β-Si3N4(0001) with 6.0 NH2 and 6.0 NH per nm², reaction Si-N-H* + TaCl5 → Si-N-TaCl4* + HCl (next cycle's ligand exchange; following N-H* + SiCl4 → N-SiCl3* + HCl and then N-SiCl3* + NH3 → N-SiCl2(NH2)* + HCl and then N-SiCl2(NH2)* + NH3 → N-SiCl(NH2)2* + HCl and then N-SiCl(NH2)2* + NH3 → N-Si(NH2)3* + HCl; the grafted Si is bonded to one NH of the surface), 1.50 nm² cell | transition-state theory on HSE06-D3(BJ)//r²SCAN+rVV10 with a ωB97M-V cluster correction (remark: r2SCAN+rVV10 missed its lab check on barriers; a higher saddle may lie on the way) | log10 of the first-order rate constant in s⁻¹ for barrier crossing from the adsorbed state at 100 °C: -2.2 | log10 of the first-order rate constant in s⁻¹ for barrier crossing from the adsorbed state at 200 °C: 0.9 | log10 of the first-order rate constant in s⁻¹ for barrier crossing from the adsorbed state at 300 °C: 2.9 | log10 of the first-order rate constant in s⁻¹ for barrier crossing from the adsorbed state at 400 °C: 4.3
Ruddlesden-Popper Ca4Hf3O10, (001) film at 0% biaxial strain, space group P21/c, the ideal Ruddlesden-Popper cell's axes a ≤ b | LDA (remark: the same calculation in PBEsol on the r2SCAN+rVV10 structure missed its lab check; the Ruddlesden-Popper cell can't hold tilts that may lower it) | optical dielectric constant along the a axis: 4.30 | b-axis optical permittivity: 4.30 | high-frequency dielectric constant along c: 4.23
one adsorbed Sn atom on an Mo(100) substrate | RPBE (remark: the same calculation in r2SCAN+rVV10 missed its lab check on metal adatoms) | E$_{b}$ of the adatom relative to the free atom (negative = bound): -4.476 eV
ordered Hf$_{0.5}$Zr$_{0.5}$O$_{2}$ (Pc), hafnium-site lanthanum, total magnetic moment 2 μB for q = +1 and 1 μB for q = 0 | DD-r²SCAN (remark: the same atoms are lower as another defect; the host also self-traps holes; such values missed their lab check) | vertical photoionization energy for hole emission from charge state +1: 2.41 eV
a single Cr adatom at a B step (with a triangular microfacet) of Ir(111) | RPBE (remark: the same calculation in r2SCAN+rVV10 missed its lab check on metal adatoms) | E$_{ad}$ at the lower side of the step edge (isolated-atom reference, negative = stable): -3.669 eV
P6₃mc phase of ZnO with 1.39% of its oxygen atoms replaced by bromine (5.9×10²⁰ cm⁻³), without spin-orbit coupling, periodic arrangement of neutral dopant atoms, undoped bulk r2SCAN cell dimensions | r2SCAN (remark: not checked against measurements) | rms electron–impurity matrix element times supercell volume at momentum transfer 0.40 Å⁻¹, 0.54 eV from the band edge: 62 eV Å³
single Co atom adsorbed on Al(111) at a biaxial strain of −1.5% | transition-state theory on RPBE with r²SCAN+rVV10's prefactor (remark: not checked against measurements; the adatom is metastable, as it's lower once it enters or rearranges the surface; functionals disagree on its spin; only a scale, as the barrier is under 3 kT) | jump rate per path along the easiest diffusion direction at 25 °C: 5e+11 s⁻¹ | jump rate per path along the easiest diffusion direction at 100 °C: 7.5e+11 s⁻¹ | jump rate per path along the easiest diffusion direction at 250 °C: 1.2e+12 s⁻¹ | jump rate per path along the easiest diffusion direction at 400 °C: 1.5e+12 s⁻¹
reaction Al(C2H5)3* → Al(C2H5)2* + C2H5* on Al/Ni-terminated NiAl(110) precovered with 2.4 dmap per nm², 1.64 nm² cell, dmap: 1-dimethylamino-2-propoxide | r²SCAN+rVV10//rev-vdW-DF2 (remark: the same calculation in rev-vdW-DF2 missed its lab check on clean surfaces' barriers; the layer has a lower arrangement that the search missed; the saddle has no imaginary mode on a rigid slab; any barrier to entering the layer is left out) | transition-state energy relative to the gas-phase reactant: 0.00 eV
Al vacancy close to the Al$_{0.25}$Ga$_{0.75}$N(0001)/Al$_{2}$O$_{3}$ interface, d = 3.4 Å from interface 1 into Al$_{0.25}$Ga$_{0.75}$N, (0001) Ga-face of Al$_{0.25}$Ga$_{0.75}$N abutting Al$_{2}$O$_{3}$, NN: 4 N | HSE06 (remark: one site in one model; a broken-symmetry spin state; this method missed its lab check) | effective Hubbard correlation energy U of the defect at charge 0: 0.54 eV
the reaction CHCHCCC* → C2H2* + CCC* on Co/Si-terminated CoSi2(110) | rev-vdW-DF2 (remark: a much lower path may exist) | breaking C–C bond length in the transition state: 2.19 angstrom | ν‡ (magnitude of the imaginary frequency, fixed slab): 261 cm-1 | q$_{ads}$(TS), net Bader charge: -2.79 e | ZPE correction to the forward barrier: -0.11 eV
SiO$_{2}$(101) (α-cristobalite, 4.9 single silanols/nm²), band of the C-C stretch of CH2 bonded to two C (mixed with the bend of CH bonded to two C and Ir; rock of CH2 bonded to two C; the 3rd highest in wavenumber of 4 such; one mode per cell) at the reacting site after the step O-H* + Ir(EtCp)(cod) → O-Ir(cod)* + EtCpH (cod = 1,5-cyclooctadiene), computational cell 1.6 nm² in area | rev-vdW-DF2 (remark: the product may have lower forms) | mean bond length ⟨r⟩ of the stretching bonds: 1.531 angstrom
ZnO, zinc-site vacancy paired with oxygen-site nitrogen, total spin moment of 1 μB in the 0 charge state and 2 μB in the -1 charge state, with a metastable structure in the 0 charge state | HSE06 (remark: one charge is never the lowest (negative U); may be a broken-symmetry spin state; the carrier's state changes on the way, so the curve is extrapolated; such barriers missed their lab check, and real ones can be far lower) | Marcus electron-capture barrier, q = 0: 0.42 eV
RuO$_{4}$* → RuO$_{3}$* + O* on Ru/Si-terminated RuSi(110) (CsCl-type) with 12.3 O per nm² already adsorbed, slab area 0.97 × 10⁻¹⁴ cm² per cell | optB88-vdW//rev-vdW-DF2 (remark: the same calculation in rev-vdW-DF2 missed its lab check on clean surfaces' barriers; the layer has a lower arrangement that the search missed; the barrier may be too high, as the path starts above the reactants' lowest state; the surface itself rearranges; the layer rearranges into a higher form than its reference, and a lower one may exist; the search may have missed a lower arrangement of the layer; may include a further rebuilding of the surface; any barrier to entering the layer is left out; an earlier saddle may be higher) | transition-state energy relative to the gas-phase reactant: -3.98 eV
CuZn (Pm-3m), pure shear stress on the (110) plane in the [1-11] direction | RPBE (remark: so low a stress is rough, and there may be a later peak) | shear force per unit deformed area at 5.2% shear strain: 0.37 GPa | shear force per unit deformed area at 7% shear strain: 0.26 GPa
an O vacancy with added H near the interface of Si4O5N2 on Si(001), 1.5 Å into the amorphous Si4O5N2 from interface 1 | r2SCAN (remark: one site in one model; the passivant doesn't stay bonded at the defect; not checked against measurements) | E(products) − E(reactants) for passivation by atom exchange with molecular H$_{2}$, with ε$_{F}$ at silicon midgap: 0.42 eV
polar orthorhombic (Pca21) HfO2 with Ca on 6.25% of the cation sites and compensating vacancies on 3.12% of the O sites, (001) film at -2% biaxial strain, one quasi-random Hf30Ca2O62 cell, uniform polarization reversal with the polar and spacer layers swapping roles | LDA (remark: the same calculation in r2SCAN+rVV10 missed its lab check; real films switch at far lower fields) | intrinsic coercive field from max. dE/dP along the path, forward switching: 10.2 MV/cm | homogeneous-switching coercive field from the path's steepest slope, backward: 4.4 MV/cm